| compound | symmetry | case | functional | remark | result |
|---|---|---|---|---|---|
| amorphous mixed oxide of indium, gallium and zinc in the atomic proportions 2:1:3 | - | Zn atom (neighbours O at 1.98, 2.00 and 2.02 Å; H at 1.59 Å; nearest metal In at 2.87 Å; 1.59 Å from the defect) at an O vacancy holding one H (charge +1; as H on metal; the missing O was bonded to 1 In and 2 Zn; nearest metals Zn at 2.0 Å, Zn at 2.2 Å, In at 2.5 Å, Zn at 3.0 Å and In at 3.1 Å) | r²SCAN ΔSCF | not checked against measurements; a learned potential made the glass; without the cell's charged background, about 0.2 eV higher per unit of positive charge | Zn 2p binding energy relative to the average for zinc in the defect-free film 0.44 eV |
| tetragonal rutile stannic oxide | - | Ta-for-Sn substitution (TaSn), [defect] = 1×10²⁰ cm⁻³, q = +1, ignoring scattering from mobile carriers | HSE06 (partly with r²SCAN force constants) + T-matrix and Boltzmann transport | the same calculation in r2SCAN missed its lab check on dopants that give free carriers; the defect's scattering is probably a little low | average rate of phonon scattering by defects at 1.5 THz from bond-stiffness changes alone 0.25 ns⁻¹; average rate of phonon scattering by defects at 2 THz from bond-stiffness changes alone 1.1 ns⁻¹; average rate of phonon scattering by defects at 3 THz from bond-stiffness changes alone 48 ns⁻¹; average rate of phonon scattering by defects at 4 THz from bond-stiffness changes alone 31 ns⁻¹; average rate of phonon scattering by defects at 6 THz from bond-stiffness changes alone 20 ns⁻¹; average rate of phonon scattering by defects at 8 THz from bond-stiffness changes alone 58 ns⁻¹ |
| amorphous InGaZnO4 of low density (5.24 g/cm³) | - | O atom (bonded to 1 In, 1 Ga and 1 Zn at 1.83 to 2.14 Å), defect-free, quenched sample 3 | r2SCAN | such values missed their lab check; a learned potential made the glass | electric quadrupole coupling constant C_Q of the O-17 nucleus 4.69 MHz; electric-field-gradient (EFG) asymmetry η 0.28 |
| bare Au(111) | - | recoil ejection of Au from the surface, kick along the outward normal to the Au atom, which has 9 Au-Au bonds to the surface and is outermost, 0.87 nm² cell at 0 K, one trajectory after a recoil of 4.587 eV | r²SCAN molecular dynamics | - | peak restoring force on Au 1.69 eV/Å; gold height increase Δh at peak force 1.77 Å; angle between the flight direction and the surface normal as the Au comes clear 2 deg; lateral translational energy of Au upon detachment from the surface 0.00 eV; kinetic energy E$_{k}$ of the slab as the gold atom comes free of the surface 0.16 eV; maximum slab-atom displacement d$_{max}$ as the Au clears the surface 0.16 Å |
| Si2N2O | Cmc21 | Zn on Si's site, net spin 3 μB at charge +1 and 2 μB at charge 0, in a metastable form at charge 0 | HSE06 + one-dimensional multiphonon theory | the spin is unsure; near or past the s-wave limit, so it only shows fast capture; such values missed their lab check badly, and real capture can be far faster | direct multiphonon hole capture cross-section at room temperature, charge state 0 2.1e-14 cm²; direct multiphonon hole capture cross-section at 150 K, charge state 0 3e-14 cm²; direct multiphonon hole capture cross-section at 450 K, charge state 0 1.6e-14 cm²; hole capture coefficient C$_{p}$ at room temperature by direct multiphonon capture, initial charge state 0 1.6e-07 cm³/s; E$_{a}$(σ$_{p}$) near 300 K, q = 0 before capture -0.02 eV |
| amorphous As2Se3 | - | reaction As-As + H2O → As-OH + H-As of one molecule with one As-As bond, at one 2.48 Å bond picked as typical, with the attacked As bonded to 2 Se and 1 As, and the leaving As to 2 Se and 1 As at angles of 87° and 88° to the bond | rev-vdW-DF2 on r²SCAN+rVV10 geometries | the same calculation in r2SCAN+rVV10 missed its lab check on reaction energies; a learned potential made the glass | E(product) − E(empty glass) − E(free molecule) 0.89 eV |
| 4H-SiC | P63mc | Sc on Si's site next to interstitial C, 4H polytype, charge -1, Cs symmetry | r2SCAN | - | C-C bond distance at the defect site 1.352 Å; total spin magnetic moment 0 Bohr magnetons |
| hexagonal lanthanum(III) oxide | P$\bar{3}$m1 | Gd-for-La substitution (GdLa) | r²SCAN with HSE06 band edges | the carriers may be the host's own; a charge may not be stable; a further charge may be stable | most positive thermodynamically stable charge state 2 e |
| the gas-phase dissociative ionization e⁻ + MoHF → MoH + F⁺ + 2 e⁻ | - | - | ωB97M-V//ωB97X-D3(BJ) | not checked against measurements | E$_{th}$ (thermochemical, 0 K) 22.52 eV |
| Mo (molybdenum) | Im$\bar{3}$m | substrate-free layer, 1.12 nm thick, parallel to the (110) plane, 5 layers of atoms, upper face decorated with ordered fluorine adatoms at an areal density of 7.1 nm⁻² | r2SCAN | - | relaxed interlayer distance between layers 1 and 2 from the top 2.175 Å; relaxed interlayer distance between layers 2 and 3 from the top 2.245 Å; relaxed interlayer distance between layers 3 and 4 from the top 2.246 Å |
| cubic diamond (carbon) | - | substitutional Ge adjacent to substitutional O (GeC–OC), lowest-energy configuration for each charge state | r2SCAN | - | minimum principal component of the elastic dipole tensor, charge state -1, Fermi level at the valence band maximum (positive for expansion) 6.5 eV; middle principal elastic dipole moment at charge -1, Fermi level at VBM (sign convention: positive expands the crystal) 47.7 eV; largest principal elastic dipole component, q = -1, Fermi level referenced to and set at the VBM (positive sign for lattice dilation) 66.6 eV |
| clean (111) facet of Cu | - | reaction [C4H10N]* + HfCl4 → Cl* + [C4H10N]HfCl3 at a full inhibitor layer of butylamine (bound by BuNH2 → C4H10N* + ½ H2; 6.1 per nm²), less one molecule per cell,, supercell area of 1.48 nm² | r²SCAN+rVV10 | - | atoms-in-molecules (AIM) charge of the reacting Cu atom at the transition state 0.12 e; atoms-in-molecules (AIM) charge of the reacting N atom at the transition state -1.31 e; atoms-in-molecules (AIM) charge of the reacting Hf atom at the transition state 2.40 e; atoms-in-molecules (AIM) charge of the reacting Cl atom at the transition state -0.65 e |